Computed values

polar Pca2₁ phase of ZrO$_2$ with 6.25 cat.% Al and H on 3.12% of anion sites, all stresses relaxed to zero, one SQS model Zr$_{30}$Al$_2$O$_{62}$H$_2$, homogeneous (not domain-wall) switching with polar and spacer layers swapped | HSE06 on r²SCAN+rVV10 geometries (remark: not checked against measurements) | polarization reversal barrier 36.2 meV per formula unit
bare rutile SnO2(110), ordered monolayer of the phosphonic acid C10H6F17O3P (R-PO(OH)2 → RPO3H* + H*, R = 1H,1H,2H,2H-perfluorodecyl, H* on a surface anion), 2.33 molecules per nm², 1 per cell | rev-vdW-DF2 (remark: this kind of calculation missed its lab check; sensitive to the slab's thickness; protons moved, so the layer isn't quite the equation's product) | adlayer thickness from the outermost atom of the uncoated surface to that of the adsorbates, disregarding hydrogen 10.1 Å
3C-gallium monophosphide, Va$_{\mathrm{P}}$-Te$_{\mathrm{P}}$ pair, charge +1, spin 1/2, about C1 symmetry, nucleus: Ga with 3 P at 2.36 to 2.44 Å and 1 Ga at 2.70 Å, 3.74 Å from the atom with the most spin | r²SCAN on HSE06 geometries (remark: this charge is never the stable one) | site spin magnetisation (Voronoi-cell integration) 0.054 electrons
4H-carborundum, Ir$_{\mathrm{Si}}$ defect, 4H polytype, charge -1, spin 1, on the hexagonal site of Si, about Cs symmetry, nucleus: C with 3 Si at 1.84 to 1.85 Å and 1 Ir at 2.04 Å, 2.04 Å from the atom with the most spin | r²SCAN on HSE06 geometries (remark: the ground state is unsure) | site spin magnetisation (Voronoi-cell integration) 0.162 electrons
FeCl$_2$ (10$\bar{1}$4), top Fe atom (originally bonded to 5 Cl) carrying 2 I (the surface has 2 Cl fewer), surface unit cell of 1.50 nm² | r²SCAN+rVV10 | Bader charge q of the iron atom 1.15 e | total ligand charge by Bader partitioning -0.93 e | distance the Fe atom is displaced outwards 0.02 Å | bond length from the Fe atom to its nearest bonded surface atom 2.34 Å | number of unbroken bonds between the Fe atom and the surface 3
hydroxylated monoclinic HfO2(-111), with 2.3 terminal OH and 2.3 bridging OH per nm², reaction O-H* + GeI4 → O-GeI3* + HI (first ligand exchange), 1.31 nm² cell | transition-state theory on RPBE//r²SCAN+rVV10 (remark: r2SCAN+rVV10 missed its lab check on barriers; the saddle may be that of another motion; this method's largest rise lies between other states) | common logarithm of the reaction rate in s⁻¹ per open site under 1 Torr of reactant gas at 200 °C -12.7 | common logarithm of the reaction rate in s⁻¹ per open site under 1 Torr of reactant gas at 300 °C -10.7 | common logarithm of the reaction rate in s⁻¹ per open site under 1 Torr of reactant gas at 400 °C -9.2
non-crystalline In–Ga–Zn oxide with [In]:[Ga]:[Zn] = 2:3:1, In atom (bonded to 6 O; 3.89 Å from the defect) at an O vacancy holding one H (charge +1; as H on metal; the missing O was bonded to 1 In, 1 Ga and 2 Zn; nearest metals Zn at 1.9 Å, Zn at 2.0 Å, Ga at 2.1 Å, In at 2.4 Å and In at 3.3 Å) | HSE06 on r²SCAN geometries (remark: such values missed their lab check, which had only other elements; a learned potential made the glass) | indium-115 quadrupolar coupling C_Q 244 MHz
Ir(111) with no preadsorbed species, band of the antisymmetric deformation of CH3 bonded to N (mixed with the umbrella of CH3 bonded to N; the higher in wavenumber of 2 such; 16 modes per cell) at the reacting site after the step Hf(NMe2)4 → Hf(NMe2)3* + NMe2*, 1.0 nm² supercell | r²SCAN+rVV10 (remark: not checked against measurements; the product may have lower forms) | IR intensity per cell with the field normal to the surface 13 km/mol
gas-phase reaction Ta(CH$_3$)$_3$Cl$_2$ + HCOOH → Ta(HCOO)(CH$_3$)$_2$Cl$_2$ + CH$_4$ | PBE0-D3(BJ)//ωB97X-D3(BJ) (remark: the same calculation in ωB97M-V missed its lab check on transition metals' reaction enthalpies) | ΔH of reaction at 298 K -135.7 kJ mol⁻¹
a free-standing (101) film of 5 cation layers cut from tetragonal (P42/nmc) Hf0.5Zr0.5O2, indexed on a 3.6 × 3.6 × 5.2 Å cell, Hf and Zr in alternate planes, with 3 NH3 taken up on each face per 45 Å² cell | r²SCAN+rVV10 (remark: not checked against measurements; it may have no barrier to the lower form; sensitive to the arrangement of H; only metastable) | Δd_2,3/d$_{bulk}$ (cation layers counted from the higher-vacuum-level face) 0.6 % | Δd_3,4/d$_{bulk}$ (cation layers counted from the higher-vacuum-level face) 0.3 % | Δd_4,5/d$_{bulk}$ (cation layers counted from the higher-vacuum-level face) 0.3 %
HfO$_2$/SiO$_2$ on strained Si$_{0.5}$Ge$_{0.5}$(001) lattice-matched in plane to Si, O atom (bonded to 4 Hf at 2.09 to 2.49 Å; 4.8 Å into the amorphous HfO2 from the SiO2/HfO2 interface nearest the channel's lower face) in a stack | r²SCAN ΔSCF on HSE06 geometries (remark: atoms' shifts narrowly missed their lab check; one small model of the interface; the alloy is an ordered stand-in; a final state kept from drawing electrons into an empty level; includes this model's interface dipole) | O 1s binding energy shift with respect to the average peak position within the amorphous SiO$_2$ on the upper surface of the channel -0.89 eV
gas-phase dissociative electron attachment e⁻ + SbMe2Ph → SbMePh⁻ + CH3 | ωB97M-V//ωB97X-D3(BJ) (remark: not checked against measurements) | thermochemical threshold at 0 K 1.26 eV
dissociation step *COH → *OH + *C on the (100) facet of Rh | r²SCAN+rVV10//rev-vdW-DF2 (remark: the same calculation in rev-vdW-DF2 missed its lab check) | energy barrier for the surface reaction from the adsorbed initial state 1.15 eV
SiO$_2$/4H-SiC stack with (0001) and (000-1) interfaces, C atom (bonded to 1 H at 1.10 Å and 3 Si at 1.86 to 1.87 Å; bonded to the added H; 1.0 Å into the 4H-SiC from the interface at the Si face (0001) of 4H-SiC) at a Si vacancy with added 3 H (charge 0; spin moment 1 μB; 3.1 Å into the 4H-SiC from the interface at the Si face (0001) of 4H-SiC) in a stack | r²SCAN ΔSCF on HSE06 geometries (remark: atoms' shifts narrowly missed their lab check; one small model of the interface; the mean of any spin-split line) | C 1s chemical shift relative to the same atom in the absence of the defect 0.15 eV
Ga dangling bond with three N back-bonds plus an added Cl atom near the interface between SiO$_2$ and the polar faces of Al$_{0.25}$Ga$_{0.75}$N, 0.5 Å into Al$_{0.25}$Ga$_{0.75}$N from its metal-face (0001) plane, which forms interface 1 with SiO$_2$ | HISS (remark: one site in one model; the site was built around H, so may be tight; a lower structure may be missing; the passivant also bonds to other atoms; not checked against measurements) | final-minus-initial energy of the passivation reaction, exchanging atoms with molecular Cl$_2$, at E$_F$ = E$_v$ + E$_g$/2 of Al$_{0.25}$Ga$_{0.75}$N -2.05 eV | ΔE$_{pass}$ for HCl → 1/2 H$_2$ passivation (exothermic < 0), E$_F$ at midgap of Al$_{0.25}$Ga$_{0.75}$N -1.03 eV
rutile titanium(IV) oxide (P4$_2$/mnm), Co$_{\mathrm{Ti}}$ defect, charge +1, spin 1, about C1 symmetry, nucleus: O with 3 Ti at 1.90 to 2.02 Å, 2.83 Å from the atom with the most spin | HSE06 (remark: this charge is never the stable one; the sign means little, as η is near 1) | ¹⁷O nuclear quadrupole coupling e²Qq/h 1.73 MHz | EFG asymmetry parameter η 0.95
SrTiO$_3$ (amorphous), reaction Sr-O + NH3 → Sr-NH2 + H-O of one molecule with one Sr-O bond, minimum over the sampled bonds of this type | r²SCAN on r²SCAN+rVV10 geometries (remark: the same calculation in r2SCAN+rVV10 missed its lab check on reaction energies; a learned potential made the glass; the search is unsure in glasses with a metal; the attacked bond doesn't fully break) | reaction energy relative to the gas-phase molecule and the pristine glass (negative = exothermic) 0.41 eV
single Zr adatom at a square-microfacet (A-type) step on the Ag(111) surface | transition-state theory on RPBE with r²SCAN+rVV10's prefactor (remark: the same calculation in r2SCAN+rVV10 missed its lab check on barriers; the adatom is metastable, as it's lower once it enters or rearranges the surface; functionals disagree on its spin) | hopping rate per path for step descent at 25 °C 0.36 s⁻¹ | hopping rate per path for step descent at 100 °C 130 s⁻¹ | hopping rate per path for step descent at 250 °C 100000 s⁻¹ | hopping rate per path for step descent at 400 °C 4.3e+06 s⁻¹
gaseous AsMe2(NEt2), name: (diethylamino)dimethylarsine | binary-encounter-Bethe (BEB) theory on Hartree-Fock orbitals with an ωB97M-V threshold (remark: not checked against measurements) | E(σ$_{max}$) for electron-impact ionization 72 eV
amorphous SiO$_2$ with a surface OH density of 4.1 nm⁻², reaction O-H* + SiH3Cl → O-SiH3* + HCl (first ligand exchange), 1.45 nm² surface cell | transition-state theory on HSE06-D3(BJ)//r²SCAN+rVV10 (remark: r2SCAN+rVV10 missed its lab check on barriers; one patch of a glass that a learned potential made) | common logarithm of the reaction rate in s⁻¹ per open site under 1 Torr of reactant gas at 100 °C -6.3 | common logarithm of the reaction rate in s⁻¹ per open site under 1 Torr of reactant gas at 200 °C -4.8 | common logarithm of the reaction rate in s⁻¹ per open site under 1 Torr of reactant gas at 300 °C -3.8 | common logarithm of the reaction rate in s⁻¹ per open site under 1 Torr of reactant gas at 400 °C -3.0 | decadic logarithm of the unimolecular rate constant (s⁻¹) for reaction of the adsorbed complex at 100 °C -3.8 | decadic logarithm of the unimolecular rate constant (s⁻¹) for reaction of the adsorbed complex at 200 °C -0.7
tungsten monocarbide (WC) (P$\bar{6}$m2), vacancy-mediated Zr diffusion, replacing tungsten, with a tungsten-site vacancy as its partner | r2SCAN (remark: not checked against measurements; activation energies built on it missed their lab check) | migration energy in the (001) plane 3.91 eV | upper bound on the migration barrier for three-dimensional diffusion 3.95 eV | highest transition-state energy among the impurity hops, referenced to the ground-state impurity–vacancy complex 1.94 eV
a single In adatom at an A step (with a square microfacet) of Cu(111) | RPBE (remark: the same calculation in r2SCAN+rVV10 missed its lab check on barriers) | upper-terrace surface diffusion activation energy, hop mechanism 0.022 eV | E$_d$ for hopping along the lower side of the step edge 0.108 eV | descent saddle-point energy for the hop mechanism, relative to the upper-edge adsorption site 0.211 eV | ESB for a descending hop (descent transition state relative to terrace transition state) 0.189 eV | E$_{ex}$ for descent of the step (from the upper edge) 0.401 eV | ΔE$_{ES}$ for the exchange mechanism, E$_{TS}$(descent) − E$_{TS}$(terrace) 0.380 eV
reaction Al(N(CH3)2)3Cl* → Al(N(CH3)2)3* + Cl* on Al/Cu-terminated θ-CuAl2(101) | harmonic transition-state theory on r²SCAN+rVV10//rev-vdW-DF2 (remark: the same calculation in rev-vdW-DF2 missed its lab check on barriers) | base-10 logarithm of the per-site reverse rate constant in s⁻¹ at 300 °C and unit coverages 3.6
Pd at the (20-21)[1-210] symmetric tilt grain boundary in hcp Ru, one solute atom per 0.72 nm² | PBEsol (remark: the same calculation in r2SCAN missed its lab check) | solute binding energy at the most stable site relative to a substitutional site in bulk Ru, negative if bound -0.54 eV
S substituting for Si at the tetragonal MoSi$_2$(110)/Ti-terminated TiN(111) coincidence interface, solute at the most compressed of the Si sites, 0.71 nm² of interface per solute, matching 4:9 surface unit cells, rotated 0.1°, TiN at 0.9% and 0.6% strain | r2SCAN (remark: not checked against measurements; an idealized interface, with no sites tried inside the TiN) | impurity segregation energy with respect to a substitutional lattice site in bulk MoSi$_2$ (negative if bound) -1.08 eV
GaN(10-10), with one NH2 on each top Ga and one H on each top N, reaction N-Ga(NMe2)2* + NH3 → N-Ga(NH2)(NMe2)* + HNMe2 (co-reactant's ligand exchange; following N-H* + Ga(NMe2)3 → N-Ga(NMe2)2* + HNMe2; the grafted Ga is bonded to one NH and one NH2 of the surface), 0.99 nm² cell | HSE06-D3(BJ)//r²SCAN+rVV10 (remark: r2SCAN+rVV10 missed its lab check on barriers; a higher saddle may lie on the way; the path ends above the lowest product, and the step's own rise may be far lower) | overall ΔE‡ including the desorption step (greatest rise from any state to any that follows it) 1.47 eV
intermediate 2 of the Zr(OH)F$_2$-OZr(OH)$_3$ + HF$_2$⁻ reaction in water (Zr–O scission, cluster model of ZrO$_2$), 3 further explicit waters, etchant at 1 mol/L, a path on which the metal first binds the new group; at this point: with the bond whole and a new group other than water on the metal | B3LYP-D4/C-PCM | Zr-O bond distance (bond to the leaving group) 2.172 Å
amorphous In-Ga-Zn oxide (In:Ga:Zn = 1:4:1), O atom (bonded to 2 In and 1 Ga; 3.35 Å from the defect) at an O vacancy with one H 2.0 Å away (charge -1; as H on metal; the missing O was bonded to 1 In and 2 Ga; the metals nearest to the vacant site are Ga at 1.5 Å, In at 1.6 Å, Ga at 2.3 Å, Ga at 3.3 Å and Zn at 3.6 Å) | r2SCAN (remark: such values missed their lab check; a learned potential made the glass; metals trap two of the electrons, and in HSE06 such forms are almost never as stable as charge +1) | ¹⁷O quadrupolar coupling constant C_Q 5.67 MHz | EFG asymmetry parameter η 0.60
gas-phase oxidative addition CoCp(CO) + HBr → CoHCpBr(CO) | collision-limit rate theory on r²SCAN-D4//ωB97X-D3(BJ) (remark: the same calculation in ωB97M-V missed its lab check on rates; no saddle was found, and the real rate may be far lower; a species has a lower, rearranged form; needs a change of spin, so may be far slower; another path, which needs no crossing of spins, may set the rate; may be far slower at low pressure) | log10 of the upper limit to the high-pressure rate constant (cm³ molecule⁻¹ s⁻¹) for the singlet pathway at 100 °C -9.5 | log10 of the upper limit to the high-pressure rate constant (cm³ molecule⁻¹ s⁻¹) for the singlet pathway at 200 °C -9.5 | log10 of the upper limit to the high-pressure rate constant (cm³ molecule⁻¹ s⁻¹) for the singlet pathway at 300 °C -9.4 | log10 of the upper limit to the high-pressure rate constant (cm³ molecule⁻¹ s⁻¹) for the singlet pathway at 400 °C -9.4
vacancy of Mo beside O on Se's site in free-standing monolayer 2H-MoSe2 | r²SCAN+rVV10 (remark: a lower bound, as the guest's own compounds aren't counted; not checked against measurements) | formation energy in charge state 0, Mo-rich conditions, with O in equilibrium with O$_2$ gas 3.22 eV | formation energy in charge state 0, Se-rich conditions, with O in equilibrium with O$_2$ gas 2.19 eV
H-terminated 4H-SiC(11$\bar{2}$0), neutral S atom on C's site, 1.07 nm² surface cell | r²SCAN+rVV10 | mean length of the S atom's bonds to the host (in the second atomic layer) 2.31 Å | mean length of the S atom's bonds to the host (in the third atomic layer) 2.25 Å | mean length of the S atom's bonds to the host (in the fifth atomic layer) 2.25 Å
gaseous TiFCl, name: chlorofluorotitanium | binary-encounter-Bethe (BEB) theory on G0W0 levels//ωB97X-D3(BJ) (remark: not checked against measurements) | peak total electron-impact ionisation cross-section 8.55 Å² | E(σ$_{max}$) for electron-impact ionization 80 eV